| Crystal | System | Functional | Remark | Initial-state ΔBE(Zn 1s) vs. the Zn mean in the defect-free film [eV] | Defect-induced initial-state shift in the Zn 1s binding energy of the same atom [eV] |
|---|---|---|---|---|---|
| amorphous InGaZnO4 of low density (5.53 g/cm³) | Zn atom (bonded to 4 O; 2.93 Å from the defect) at an O vacancy holding one H (charge -1; as H on metal; the missing O was bonded to 1 In, 2 Ga and 1 Zn; nearest metals Ga at 1.8 Å, In at 2.5 Å, Ga at 2.5 Å, Zn at 2.7 Å and Zn at 2.9 Å) | r2SCAN | not checked against measurements; a learned potential made the glass; it may ionize in a larger cell; metals trap two of the electrons, and in HSE06 such forms are almost never as stable as charge +1; includes a lasting rearrangement of the glass; without the cell's charged background, about 0.2 eV higher per unit of positive charge; with the core hole its sign may differ | -0.33 | -0.31 |